Calculated properties

| compound | symmetry | case | expt. | method | remark | IP [eV] |
|---|---|---|---|---|---|---|
| ordered Hf0.5Ti0.5O2(100) slab | P2_1, #4 | 14.6 Å thick film | - | GGA-PBE | - | 7.3 |
| ordered InSe0.5S0.5 | - | two-dimensional crystal | - | GGA-PBEsol | doubtful | 6.0 |
| scandium yttrium nitride (Sc4YN5) | C2/m, #12 | (100) surface plane, 9.4 Å thick film | - | r²SCAN | - | 3.8 |
| ordered BiSbSe1.5S0.5Te | Pm, #6 | two-dimensional crystal, 2L | - | PBE+D4 | doubtful | 5.3 |
| scandium mercury gallium oxide (ScHgGaO4) | R3m, #160 | (11-20) surface plane, 8.3 Å thick film | - | GGA-PBE | - | 5.7 |
| ordered Mg0.5Cd0.5Cl2 | C2/m, #12 | two-dimensional crystal, 2L | - | PBE+D3(BJ) | - | 7.9 |
| AlN | Fm-3m | (001) surface, 10.1 Å film | AlN (P63mc): ionisation energy = 9.5 eV (air-exposed epitaxial film, unchanged after sputter and anneal, synchrotron ARUPS) | r²SCAN | - | 4.9 |
| Si(110) slab | - | 5.8 Å slab, dangling bonds saturated with H | - | GGA-PBEsol | - | 4.8 |
| β-TeO3(11-20) slab | - | 10.1 Å thick film | - | PBE+D4 | - | 8.7 |
| Zr2VN3 | P-3m1 | (10-10) surface, 5.4 Å film | - | GGA-PBEsol | doubtful | 3.3 |
| ordered Sb2Se1.5Te1.5(010) slab | C2/m, #12 | 4.2 Å thick film | - | revPBE | - | 5.1 |
| Al5P2As2Sb | Imm2 | (010) surface, 4.0 Å film | - | LAK | - | 5.1 |
| beta-Si3N4(0001) slab | P6_3/m, #176 | 4.4 Å thick film | - | GGA-PBE | - | 5.8 |
| indium aluminum antimonide (In2AlSb3) | I-4m2, #119 | (100) surface plane, 9.2 Å thick film | - | r²SCAN | - | 4.9 |
| mercury zinc selenide (HgZn2Se3) | Imm2, #44 | (100) surface plane, 8.2 Å thick film | - | RPBE | - | 5.5 |
| ferroelectric orthorhombic HfO2(010) slab | - | 15.1 Å thick film | - | GGA-PBE | - | 7.0 |
| Ga2Al2P3Cl3 | - | (100) thin film, ~10 Å thick, indexed on the ordered crystal's axes, outermost P replaced by Sb | - | LAK | - | 5.2 |
| magnesium tin oxide (Mg2SnO4) | Pbam, #55 | (010) surface plane, 14.7 Å thick film | - | PBE0@PBE | - | 8.4 |
| tetragonal ZrO2(100) slab | - | 9.0 Å thick film | - | HSE06@PBE | - | 6.3 |
| InGa2Sb2As(11-20) slab | P3m1, #156 | 8.6 Å thick film | - | GGA-PBE | - | 4.5 |
| baddeleyite-type TiO2(100) slab | P2_1/c, #14 | 4.7 Å thick film | TiO2 (anatase, I41/amd): ionisation energy = 7.3 eV (valence band maximum relative to vacuum) | r²SCAN | - | 8.0 |
| magnesium oxide (MgO) | - | (001) surface plane, 4.2 Å thick film | MgO (Fm-3m): ionisation energy = 6.7 eV (MIES) | GGA-PBEsol | - | 5.3 |
| indium aluminum oxide (InAlO3) | R3c, #161 | (11-20) surface plane, 10.3 Å thick film | - | GGA-PBE | - | 6.6 |
| NbSe2Br2 | P-1 | sheet, 1 layer | - | HSE06 | - | 5.9 |
| Ge2STe | Cm | (010) surface, 4.0 Å film | - | GGA-PBEsol | - | 5.0 |
| 3R-MoSe2 | R3m, #160 | two-dimensional crystal, 3L | - | GGA-PBE | doubtful | 5.0 |
| chalcopyrite MgSnAs2 | I-42d | (110) surface, 10.8 Å film | - | PBE+D3 | - | 5.1 |
| ScSbSTe2 | - | two-dimensional crystal | - | HSE06 | doubtful | 4.2 |
| Al2GaPAs2(100) slab | Imm2, #44 | 7.9 Å thick film | - | HSE06@PBE | - | 5.7 |
| ordered Hf0.5Zr0.5O2(010) slab | Pmmn, #59 | 7.2 Å thick film | - | GGA-PBE | - | 6.0 |
| ordered In0.5Ga0.5Se0.5Te0.5 | - | two-dimensional crystal | - | PBE0@PBE | doubtful | 5.6 |
| hafnium sulfide (HfS2) | - | two-dimensional crystal | - | GGA-PBE | - | 6.4 |